slab model of the monoclinic HfO₂ (001) surface (P21/c, free-standing, 8 cation layers), 2 O per face in a 26 Å² surface unit cell, each replaced with 2 F by one-shot HSE06 on r2SCAN+rVV10 orbitals and geometries (remark: this method missed its lab check; the k-mesh can miss a band edge) -> IE from the bulk valence band edge (two-face mean) 10.22 eV
a free-standing (-111) film of 5 cation layers cut from monoclinic (P21/c) Hf0.5Zr0.5O2, Hf and Zr in alternate planes, with 1 × (O added as a peroxide) on each face per 44 Å² cell by r2SCAN+rVV10 (remark: the same calculation in HSE06 missed its lab check; the k-mesh can miss a band edge) -> bulk-referenced IP of the surface with the higher vacuum energy 7.42 eV, ionisation energy from the bulk band edge (face with the lower vacuum level) 7.40 eV
slab model of the orthorhombic Pca21 ZrO₂ (110) surface (free-standing, 8 cation layers), polarization axis c, +1.5% applied biaxial strain, adsorbate-free by one-shot HSE06 on r2SCAN+rVV10 orbitals and geometries (remark: this method missed its lab check; the k-mesh can miss a band edge) -> IE from the bulk valence band edge (two-face mean) 6.86 eV
a free-standing (112) film of 6 cation layers cut from anatase (I41/amd) TiO2, with 1 NH3 taken up on each face per 29 Å² cell by HSE06 on r2SCAN+rVV10 geometries (remark: this method missed its lab check; sensitive to the arrangement of H; the k-mesh can miss a band edge) -> IE from the bulk valence band edge (two-face mean) 7.00 eV